Crystal	Symmetry	System	Theory	Result
tetragonal IrWO₄	I4₁md, no. 109	Sb on the Ir site, 25% Sb doping	LDA	density of states within about 0.4 eV of the Fermi level 0.452 states/eV per atom
trigonal ordered Sn₁.₅Ge₀.₅C	P3m1, no. 156	B on the C site (site 1 of 4), 25% B doping	MS2	density of states within about 0.4 eV of the Fermi level 0.171 states/eV per atom
trigonal ordered Hf₀.₂₅Zr₀.₇₅N	P3̄m1, no. 164	Ti on the Zr site (site 1 of 3), 16.7% Ti doping	LDA (VWN)	density of states within about 0.4 eV of the Fermi level 0.277 states/eV per atom
NaCl-type lanthanum monotelluride	-	I on the Te site, 1/16 substitution	rSCAN	density of states within about 0.4 eV of the Fermi level 0.693 states/eV per atom
Hf2TaNbTe8	C2/m	-	rev-vdW-DF2	density of states within about 0.4 eV of the Fermi level 0.533 states/eV per atom; energy of mixing from HfTaTe4 and HfNbTe4 in the P2/m structure -0.485 meV/atom
trigonal Ge₃C₂S₂	P3, no. 143	As on the S site (3-fold site), 1/8 substitution	PBEsol	density of states within about 0.4 eV of the Fermi level 0.074 states/eV per atom
monoclinic ordered Si₀.₁₂₅Ge₀.₈₇₅	Cm, no. 8	-	GFN1-xTB (tight binding)	density of states within about 0.4 eV of the Fermi level 0.092 states/eV per atom; energy of mixing from Si and Ge in the P63/mmc structure -18.31 meV/atom
Mg6SnAs	Amm2	-	LDA	density of states within about 0.4 eV of the Fermi level 0.364 states/eV per atom
epsilon-Hf₃N₂	-	neutral interstitial Hf, 35-atom simulation cell	r2SCAN	density of states within about 0.4 eV of the Fermi level 0.310 states/eV per atom
tetragonal Al₅CuMoW	P4/mmm, no. 123	neutral Cu antisite on the Mo site, 32-atom simulation cell	PBE	density of states within about 0.4 eV of the Fermi level 0.275 states/eV per atom
hexagonal Cr₂Nb	P6₃/mmc, no. 194	-	PBEsol	density of states within about 0.4 eV of the Fermi level 1.066 states/eV per atom
hafnium indium carbide MAX phase	-	neutral In vacancy, 32-atom simulation cell	PBEsol	density of states within about 0.4 eV of the Fermi level 0.382 states/eV per atom